Simulation summary

low-density amorphous InGaZnO4 (5.24 g/cm³), O atom (bonded to 2 In and 1 Ga; 2.52 Å from the defect) at an O vacancy (charge 0; the missing O was bonded to 1 In and 2 Zn; nearest metals In at 1.7 Å, Zn at 1.7 Å, Zn at 2.9 Å, Ga at 3.1 Å and Ga at 3.3 Å) by r2SCAN (remark: not checked against measurements; a learned potential made the glass; with the core hole its sign may differ) -> initial-state O 1s core-level binding energy shift relative to the O average in the defect-free film -0.17 eV, initial-state O 1s core-level binding energy shift relative to the same atom in the defect-free structure -0.04 eV